Calculated properties

Q: What does HSE give for trigonal ordered In1.5Ga0.5Se0.5S2.5 in P3m1?
A: The computed band gap is 1.22 eV.

Task: estimate the r²SCAN result for triclinic BaMg3GeN4 in P-1.
Answer: computed band gap 2.96 eV